First-principles data

half-Heusler DyNiSb was studied in r2SCAN meta-GGA, where its CBM effective mass equals 0.66 m0.